{"formula": "Nb10C7(010) slab", "sg": "C2/m", "case": "15.5 Å film", "xc": "r²SCAN", "computed energy gap [eV]": 0.00}
{"formula": "Ga6SbAs5", "sg": "P31m", "case": "(10-10) surface, 12.1 Å film", "xc": "r²SCAN", "computed energy gap [eV]": 1.29}
{"formula": "Ge2Bi2Se5", "sg": "P-3m1", "case": "isolated sheet, 1 layer", "xc": "evGW0@r2SCAN", "computed energy gap [eV]": 1.02}
{"formula": "PdIr2Si2(100) slab", "sg": "P4/mbm", "case": "14.0 Å film", "xc": "HSEsol+SOC", "computed energy gap [eV]": 0.00}
{"formula": "CoRuSr2Si2", "sg": "P-4m2", "xc": "GGA-PBEsol", "computed energy gap [eV]": 0.00}
{"formula": "ordered HgSi0.5Ge0.5O3", "sg": "R-3", "xc": "TM", "computed energy gap [eV]": 0.73}
{"formula": "ZrTa5Mo6", "sg": "Immm", "case": "(001) surface, 6.8 Å film", "xc": "r2SCAN+D3(BJ)+SOC", "computed energy gap [eV]": 0.00}
{"formula": "Pt2SnBi", "sg": "P-6m2", "case": "(11-20) surface, 8.5 Å film", "xc": "optB86b-vdW", "computed energy gap [eV]": 0.00}
{"formula": "Ag2RhMg3", "case": "(101)-cut slab, about 9 Å thick (on the ordered crystal's own axes), with Zn for the outermost Ag", "xc": "HSE", "computed energy gap [eV]": 0.00}
{"formula": "AlAuGeSe4", "sg": "C2", "xc": "HSE", "computed energy gap [eV]": 1.87}
{"formula": "CsRbPdH4", "sg": "I-4m2", "xc": "GGA-PBEsol", "computed energy gap [eV]": 2.48}
{"formula": "β-TaNO", "sg": "P21/c", "case": "(100) surface, 4.9 Å film", "xc": "WC", "computed energy gap [eV]": 1.13, "measured": "bulk TaNO (P21/c): band gap 2.5 eV (approximate value)"}